Simulation summary

Formula & Symmetry & Case & Method & Remark & Result & measured \\
\hline
corundum-type V2O3 & - & - & mBEEF & - & DOS within ~0.2 eV of EF 0.530 states/eV per atom; spin polarization around the Fermi energy 100 %; largest single-site spin moment (m_max) 1.980 μ_B & ordered moment 1.2 μB (for V) \\
orthorhombic Ti2VSi3 & Amm2, orthorhombic & (010) plane strained biaxially by -1% & AM05 & - & DOS within ~0.2 eV of EF 0.663 states/eV per atom; strain energy 1.933 meV per atom; mean biaxial stress (tension positive) -2.299 GPa & - \\
tetragonal Ti5In4Ge & P4/mmm, tetragonal & - & DFT (r2SCAN) & - & DOS within ~0.2 eV of EF 0.672 states/eV per atom & - \\
tetragonal LaPtBiO & P4/nmm, tetragonal & - & TM & - & DOS within ~0.2 eV of EF 0.472 states/eV per atom & - \\
trigonal Ta3Cr2Mo4 & P-3m1, trigonal & - & r²SCAN+SOC & - & DOS within ~0.2 eV of EF 0.560 states/eV per atom & - \\
HfGe2 & I4/mmm & - & hybrid DFT (HSE06) & - & DOS within ~0.2 eV of EF 0.533 states/eV per atom; avg. Fermi velocity vF 7.247 10⁵ m/s & - \\
orthorhombic TiTaCo2Al4 & Pmm2, orthorhombic & (010) plane strained biaxially by +0.75% & vdW-DF-C09 & - & DOS within ~0.2 eV of EF 0.424 states/eV per atom & - \\
rhombohedral Hf5C4O & R-3m, rhombohedral & -3% uniaxial deformation along [11-20], cell otherwise fixed & hybrid DFT (HSE06) & - & DOS within ~0.2 eV of EF 0.232 states/eV per atom & - \\
orthorhombic NbW3Mo & Fmm2, orthorhombic & pressure: 8 GPa & DFT (PBEsol) & - & DOS within ~0.2 eV of EF 0.441 states/eV per atom & - \\
NbSnSe4 & - & ultrathin sheet, isotropic in-plane strain of +2% & DFT (PBEsol) & - & DOS within ~0.2 eV of EF 0.482 states/eV per atom; strain energy 6.763 meV per atom; average in-plane stress (tensile positive) 1.291 N/m & - \\
1T-HfTe2 & P-3m1, trigonal & shear strain of +3.6% between the [11-20] and [0001] directions & r²SCAN+D3(BJ) & - & DOS within ~0.2 eV of EF 0.162 states/eV per atom; avg. Fermi velocity vF 3.647 10⁵ m/s; strain energy 1.643 meV per atom; shearing stress 0.487 GPa & - \\
orthorhombic InGe2Te3 & Immm, orthorhombic & (001) plane strained biaxially by -1.5% & DFT (LDA) & - & DOS within ~0.2 eV of EF 0.279 states/eV per atom & - \\
A15 Ta & - & - & PBEsol+SOC & - & DOS within ~0.2 eV of EF 1.084 states/eV per atom & - \\
orthorhombic Ti3Ir2PdGaAl2 & Amm2, orthorhombic & - & DFT (LDA) & - & DOS within ~0.2 eV of EF 0.448 states/eV per atom & - \\
cubic In7Te & Fm-3m, cubic & - & DFT (LDA) & doubtful: the k-mesh, or the interpolation on it, may be too coarse & DOS within ~0.2 eV of EF 0.377 states/eV per atom & - \\
rhombohedral In3Te2 & R-3m, rhombohedral & pressure: 1 GPa & DFT (r2SCAN) & - & DOS within ~0.2 eV of EF 0.309 states/eV per atom & - \\